First-principles data

A nearest-neighbor Cd_Ga–Mg_Ga pair in GaN (charge -1, spin 1/2, about Cs symmetry, nucleus: Ga with 4 N at 1.93 to 1.96 Å, 5.12 Å from the atom with the most spin, mean of 2 alike) was studied in PBEsol on HSE06 geometries, where its e²qQ/h for ⁶⁹Ga equals 4.55 MHz and its ∫(ρ↑ − ρ↓) dV over the atom's Voronoi cell equals 0.003 electrons.
Within PBEsol on HSE06 geometries, a nearest-neighbor Al_Ga–Fe_Ga pair in monoclinic Ga2O3 (charge 0, spin 5/2, on the Ga site with 6 O at a mean 2.00 Å and the Ga site with 6 O at a mean 2.00 Å, about C1 symmetry, nucleus: Ga with 4 O at 1.83 to 1.86 Å, 3.3 Å from the atom with the most spin) is found to have an e²qQ/h for ⁶⁹Ga of 14.4 MHz and a ∫(ρ↑ − ρ↓) dV over the atom's Voronoi cell of 0.009 electrons.